AgC4P3 (Ima2)
functional: HSE06+D3(BJ)
calculated smallest direct gap: 0.482 eV
median energy of the optical transitions: 1.696 eV

Sr4IrAg3 (R-3m)
functional: LDA
volume: 24.5 Å³/atom

Al1 Ca8 Cd1 Zn6 (Cmmm)
functional: PBEsol
formation energy: -0.22 eV/atom

ZrSn5Ga2O2 (Amm2)
functional: r2SCAN+D3(BJ)-ATM
volume: 20.3 Å³/atom

C1 Mo2 N3 Zr2 (Imm2), [010] axis strained uniaxially by +1%
functional: SevenNet-l3i5 (machine-learned potential)
volume: 11.8 Å³/atom

Li1 Na1 Nb2 S4 (P3̄m1)
functional: TM
formation energy: -1.41 eV/atom

Hf2Sn3Te10 (P-3m1), +2% biaxial strain in the (0001) plane
functional: r2SCAN+D3(BJ)
lattice constant a: 4.132 Å
lattice constant c: 33.01 Å
density: 6.767 g/cm³
mean distance to the nearest neighbour: 2.936 Å
shortest distance from Sn to its first shell of neighbours: 2.951 Å
longest distance from Sn to its first shell of neighbours: 2.956 Å

In2 S2 Se1 (R3̄m)
functional: rev-vdW-DF2
lowest optical phonon at the zone centre (negative if imaginary): -55.37 cm⁻¹

Cs3 K1 Rb2 S6 (Imm2)
functional: B1WC
calculated smallest direct gap: 3.186 eV

B6 Ca1 O12 Pb2 (R3̄), biaxially strained by -0.75% in the (0001) plane
functional: rev-vdW-DF2
calculated smallest direct gap: 4.262 eV

Sr₂AlNbO₆ (strontium aluminum niobate) (Fm3̄m), ε_biax = +3% in the (001) plane, all other strains zero
functional: LAK
remark: doubtful
mean electron effective mass: 1.07 m_e

Co6 Ge4 Pt1 (P3m1)
functional: MVS
net magnetic moment: 0.63 μB/atom

Mo2 S2 Se2 Te2 W1 (P3m1)
functional: optB88-vdW
remark: doubtful: it includes the strain energy of another functional's geometry
formation energy: -0.53 eV/atom

BaIr2Ga5 (Immm), +3% shear strain between [001] and [100]
functional: HSE06
calculated band gap: 0.00 eV

Al1 Ba4 Sn8 Tl1 Zn6 (I4̄2m)
functional: PBEsol
volume: 25.7 Å³/atom

Ag2 Al1 In1 S1 Se3 (P1)
functional: r2SCAN
median energy of the optical transitions: 5.367 eV

Mo3 S2 Se6 V1 (Pm), ε_biax = +2.4% in the (001) plane, all other strains zero
functional: r2SCAN+D3(BJ)
mean distance to the nearest neighbour: 2.484 Å
shortest distance from V to its first shell of neighbours: 2.479 Å
longest distance from V to its first shell of neighbours: 2.503 Å

anti-K2NiF4-type Ca₄Bi₂O, biaxially strained by +4.5% in the (100) plane
functional: AM05
hole mass (harmonic mean over directions): 0.150 m_e

Ag1 La3 O6 (P2/m)
functional: SevenNet-0+D3(BJ) (machine-learned potential)
lowest optical phonon at the zone centre (negative if imaginary): 58.87 cm⁻¹

Co1 Ir3 (I4/mmm), uniaxial strain ∥ [001]: +2%, transverse dimensions constant
functional: PBEsol+DMFT
largest lasting moment of a d shell in the paramagnet: 0.518 μB
largest instantaneous moment of a d shell: 1.578 μB
mass enhancement of the quasiparticles: 1.359

Br2 F4 Pb3 (P3̄m1)
functional: HSE06
calculated smallest direct gap: 4.554 eV
shear modulus (Hill average): 6.71 GPa
Young's modulus (Hill average): 17.24 GPa
elastic constant C11: 45.62 GPa
elastic constant C12: 15.20 GPa
elastic constant C13: 5.74 GPa

Co1 Ir4 Mo3 (Cmm2)
functional: r2SCAN
density of states within about 0.2 eV of the Fermi level: 0.978 states/eV per atom
shear modulus (Hill average): 136.7 GPa
Young's modulus (Hill average): 357.7 GPa
Poisson's ratio (Hill average): 0.308
longitudinal speed of sound in a polycrystal: 5.515 km/s
transverse speed of sound in a polycrystal: 2.903 km/s

Ga4 N2 P1 Sb1 (R3m)
functional: PET-OMat-S (machine-learned potential)
remark: doubtful: it includes the strain energy of another functional's geometry
formation energy: -0.09 eV/atom

Ba₂FeNbO₆ (barium iron niobate) (Fm3̄m)
functional: r2SCAN
largest spin moment on one atom: 4.120 μB
energy relative to the P4/mmm structure: -33.65 meV/atom

Bi1 P2 Sb1 Te6 (Cm), biaxially strained by -4.5% in the (100) plane
functional: r2SCAN+D3(BJ)
longest distance from Te to its first shell of neighbours: 3.106 Å
strain normal to the (100) plane: 3.704 %

Ge2 Ir3 Si1 Ta3 (P6̄2m)
functional: PBEsol
remark: doubtful: the average over energy may be far from the value at the Fermi level itself, and can even change the other way
density of states within about 0.2 eV of the Fermi level: 0.853 states/eV per atom

F6 Fe1 Ga1 In1 (C2), magnetic configuration: parallel
functional: r2SCAN
volume: 16.2 Å³/atom

C₆H₄N₂O (P2₁/c)
functional: r2SCAN+D4
remark: doubtful
hole mass (harmonic mean over directions): 3.767 m_e

Cr5Mn (Cmmm)
functional: PBEsol
formation energy: 0.01 eV/atom

Nb2 Ti3 V4 (P3̄m1)
functional: r2SCAN
elastic constant C33: 207.5 GPa
elastic constant C44: 38.06 GPa
Poisson's ratio (Hill average): 0.360
longitudinal speed of sound in a polycrystal: 5.821 km/s
transverse speed of sound in a polycrystal: 2.723 km/s
elastic Debye temperature: 365.3 K

Sn2HfS6, sheet
functional: MACE-MPA-0 (machine-learned potential)
remark: without LO-TO splitting
highest zone-center phonon frequency: 310 cm-1

Al1 Ge1 Hf1 (Cmcm)
functional: vdW-DF-C09
density of states within about 0.2 eV of the Fermi level: 0.427 states/eV per atom